Simulation summary

Compound & Symmetry & System & Theory & Result \\
\hline
(112) scheelite gadolinium niobate surface & - & outermost layer O, subsurface 2 O & DFT-r2SCAN & specific surface energy 1.1 J/m2 \\
hafnia (HfO2) & Pca21, #29 & Y(Hf)–La(Hf) & PBE0 & (0/2-) level relative to the valence band maximum 1.48 eV \\